## InLuO8V2 (space group No. 119)
PBEsol+U results
volume: 12.6 Å³ per atom

## HfNi2B2 (space group Fmmm)
DFT-r2SCAN results
lattice constant a: 4.814 Å
lattice constant b: 4.815 Å
lattice constant c: 8.709 Å
density: 10.45 g/cm³
mean distance to the nearest neighbour: 2.073 Å
mean distance from Hf to its 16 nearest neighbours: 2.664 Å

## BrF3K2Pd (space group No. 38)
DFT-r2SCAN results
bulk modulus: 25 GPa

## CaCdMgSi2 (space group No. 119)
PET-MAD-S 1.6 (machine-learned potential) results
lowest optical phonon at the zone centre (negative if imaginary): 95.04 cm⁻¹

## BaGa2GeMn (space group No. 123), -1.2% biaxial strain parallel to (100)
DFT-r2SCAN results
lattice constant c: 4.582 Å
density: 6.593 g/cm³
mean distance to the nearest neighbour: 2.514 Å
shortest distance from Ba to its first shell of neighbours: 3.275 Å
longest distance from Ba to its first shell of neighbours: 3.334 Å
strain normal to the (100) plane: 0.250 %

## HgSiSr (space group No. 194), +1.6% [0001] uniaxial strain
DFT-r2SCAN results
lattice constant c: 9.139 Å
density: 6.614 g/cm³
mean distance to the nearest neighbour: 2.874 Å

## Cu6NbTi2 (space group No. 191)
DFT-PBEsol results
remark: without LO-TO splitting
highest zone-center phonon frequency: 271 cm⁻¹

## C6Mo3Si2Ti (space group No. 156), +1.5% [0001] uniaxial strain
r2SCAN-L results
volume: 12.1 Å³ per atom

## AsPdSc (space group No. 216)
DFT-HSE06 results
computed smallest direct gap: 1.026 eV

## Cs2Na2Mg4As3P (space group I4mm)
DFT (LDA) results
formation energy: -0.70 eV per atom

## Rb2H2S (space group C2/c), on the lattice of K2H2S
B1WC results
computed band gap: 4.49 eV

## AuGa6La (space group No. 123)
r2SCAN+SOC results
density of states within about 0.2 eV of the Fermi level: 0.255 states/eV per atom